- amorphous Zn58Sn24Mg18 oxide: r2SCAN (remark: a learned potential made the glass) DC dielectric constant 13.7
- amorphous Sn0.76W0.14Zn0.1O2.04: r2SCAN+rVV10 (remark: a learned potential made the glass) density ρ 6.453 g/cm³, Young's modulus E 107 GPa, mean number of nearest neighbours around a cation 5.59, avg. bond length 2.030 angstrom, formation energy relative to the pure elements -1.80 eV/atom
- amorphous Zr0.64La0.36O1.82: r2SCAN+rVV10 (remark: a learned potential made the glass) density ρ 5.742 g/cm³, Young's modulus E 114 GPa, mean number of nearest neighbours around a cation 6.59, avg. bond length 2.270 angstrom, formation energy relative to the pure elements -3.71 eV/atom
- amorphous Sn51In23Hf17Zn9 oxide: r2SCAN with HSE06's shift (remark: a learned potential made the glass) n at 633 nm 2.061